First-principles data

RPBE on r²SCAN geometries run on Ga substituting for Zr in amorphous ZrB₂, site-averaged (remark: not checked against measurements; a learned potential made the glass; some hops differ from the host atom's; only 2 sites gave a value; sites were chosen for an easy hop of the host's atom) finished: vacancy-mechanism activation energy referenced to Zr self-diffusion, ΔEm − Eb with Eb positive for attraction = -0.89 eV
RPBE on r²SCAN geometries run on Re substituting for Zr in amorphous Ru₅₀Zr₅₀, site-averaged (remark: the same calculation in r2SCAN missed its lab check; a learned potential made the glass; only 1 site gave a value; sites were chosen for an easy hop of the host's atom) finished: vacancy-mechanism activation energy referenced to Zr self-diffusion, ΔEm − Eb with Eb positive for attraction = 0.50 eV